PBE predicts that zinc-blende SiGe (space group F-43m) has an electron effective mass m* of 0.27 m_0.

PBE predicts that Al3PAs2 (space group I-4m2, no. 119) has a formation enthalpy of -0.55 eV/atom.